Computed values

Ga-Zn-O in the amorphous phase (Ga:Zn at. ratio 5:1), O atom (neighbours Ga at 1.81 Å (which has 4 O), Ga at 1.93 Å (5 O), Ga at 1.95 Å (5 O)), defect-free, melt-quenched sample 2, broadened by 1 eV, energy scale aligned to the experimental peak of ZnO by r2SCAN with a full core hole (remark: not checked against measurements; a learned potential made the glass) => peak absorption cross section at the oxygen K edge (1st peak out of 4) 1.21 Mb, absolute height of the 2nd of 4 peaks in the oxygen K-edge absorption spectrum 0.94 Mb, σ_abs at the 3rd of 4 O K-edge peaks 0.62 Mb, σ_abs at the 4th of 4 O K-edge maxima 0.41 Mb
In-Ga-Zn oxide (amorphous, 1:4:1 metal atomic ratio), O atom (neighbours Ga at 1.81 Å (which has 4 O), Zn at 1.94 Å (4 O), In at 2.01 Å (5 O)), defect-free, melt-quenched sample 3, broadened by 1 eV, energy scale aligned to the experimental peak of ZnO by r2SCAN with half a core hole (remark: not checked against measurements; a learned potential made the glass) => peak absorption cross section at the oxygen K edge (1st peak out of 2) 0.98 Mb, absolute height of the 2nd of 2 peaks in the oxygen K-edge absorption spectrum 0.90 Mb
amorphous form of Ga₂O₃, O atom (neighbours Ga at 1.82 Å (which has 4 O), Ga at 1.91 Å (4 O), Ga at 2.00 Å (5 O)), defect-free, melt-quenched sample 5, broadened by 1 eV, energy scale aligned to the experimental peak of ZnO by r2SCAN with half a core hole (remark: not checked against measurements; a learned potential made the glass) => peak absorption cross section at the oxygen K edge (1st peak out of 3) 1.07 Mb, absolute height of the 2nd of 3 peaks in the oxygen K-edge absorption spectrum 1.10 Mb, σ_abs at the 3rd of 3 O K-edge peaks 0.82 Mb
In-Ga-O in the amorphous phase (In:Ga at. ratio 1:2), O atom (neighbours Ga at 1.83 Å (which has 5 O), Ga at 1.86 Å (5 O), In at 2.17 Å (6 O)), defect-free, melt-quenched sample 6, broadened by 1 eV, energy scale aligned to the experimental peak of ZnO by LAK with a full core hole on r2SCAN geometries (remark: not checked against measurements; a learned potential made the glass) => peak absorption cross section at the oxygen K edge (1st peak out of 3) 0.91 Mb, absolute height of the 2nd of 3 peaks in the oxygen K-edge absorption spectrum 0.68 Mb, σ_abs at the 3rd of 3 O K-edge peaks 0.99 Mb
a-InGaZnO₄ (cooling rate 270 K/ps), O atom (neighbours Zn at 2.09 Å (which has 4 O), In at 2.11 Å (5 O), In at 2.19 Å (6 O), In at 2.22 Å (5 O); 2.65 Å from the defect) at an O vacancy (charge 0; the missing O was bonded to 2 In and 1 Ga; nearest metals Ga at 1.7 Å, In at 2.0 Å, In at 2.5 Å, Zn at 2.9 Å and In at 3.0 Å), convolved with a 1 eV broadening function, energies calibrated on the observed peak of ZnO by r2SCAN with a full core hole (remark: not checked against measurements; a learned potential made the glass) => peak absorption cross section at the oxygen K edge (1st peak out of 3) 0.86 Mb, absolute height of the 2nd of 3 peaks in the oxygen K-edge absorption spectrum 0.76 Mb, σ_abs at the 3rd of 3 O K-edge peaks 0.80 Mb
In-Ga-Zn oxide (amorphous, 2:1:3 metal atomic ratio), O atom (neighbours Zn at 2.06 Å (which has 4 O), Zn at 2.13 Å (5 O), In at 2.14 Å (5 O), In at 2.16 Å (6 O)), defect-free, melt-quenched sample 4, broadened by 1 eV, energy scale aligned to the experimental peak of ZnO by LAK with a full core hole on r2SCAN geometries (remark: not checked against measurements; a learned potential made the glass) => peak absorption cross section at the oxygen K edge (1st peak out of 3) 0.96 Mb, absolute height of the 2nd of 3 peaks in the oxygen K-edge absorption spectrum 0.60 Mb, σ_abs at the 3rd of 3 O K-edge peaks 0.63 Mb
Ga-Zn-O in the amorphous phase (Ga:Zn at. ratio 1:5), O atom (neighbours Ga at 1.95 Å (which has 4 O), Zn at 1.95 Å (4 O), Zn at 1.96 Å (4 O), Zn at 2.02 Å (4 O)), defect-free, melt-quenched sample 3, broadened by 1 eV, energy scale aligned to the experimental peak of ZnO by LAK with a full core hole on r2SCAN geometries (remark: not checked against measurements; a learned potential made the glass) => peak absorption cross section at the oxygen K edge (1st peak out of 3) 1.04 Mb, absolute height of the 2nd of 3 peaks in the oxygen K-edge absorption spectrum 0.99 Mb, σ_abs at the 3rd of 3 O K-edge peaks 0.40 Mb
In-Ga-Zn oxide (amorphous, 3:1:2 metal atomic ratio), O atom (of a hydroxyl; neighbours Zn at 1.92 Å (which has 4 O), Zn at 2.03 Å (5 O), Zn at 2.15 Å (4 O); H at 0.973 Å; 0.97 Å from the defect) at interstitial H (charge +1; as a hydroxyl; nearest metals Zn at 2.4 Å, Zn at 2.5 Å, Zn at 2.7 Å, Zn at 2.8 Å and Ga at 3.1 Å), convolved with a 1 eV broadening function, energies calibrated on the observed peak of ZnO by LAK with a full core hole on r2SCAN geometries (remark: not checked against measurements; a learned potential made the glass) => peak absorption cross section at the oxygen K edge (1st peak out of 2) 1.73 Mb, absolute height of the 2nd of 2 peaks in the oxygen K-edge absorption spectrum 0.60 Mb